DFT results

| formula | symmetry | case | functional | remark | nuclear quadrupole coupling constant C<sub>Q</sub> of ⁷³Ge [MHz] | net unpaired spin inside the atomic Voronoi polyhedron [electrons] |
|---|---|---|---|---|---|---|
| alpha-quartz GeO<sub>2</sub> | P3<sub>1</sub>21, No. 152 | H<sub>i</sub>–Y<sub>Ge</sub> pair, charge +1, spin 1/2, about C1 symmetry, nucleus: Ge with 4 O at 1.72 to 1.79 Å, 1.79 Å from the atom with the most spin | PBEsol on HSE06 geometries | a lower, rearranged state exists | 16.6 | -0.007 |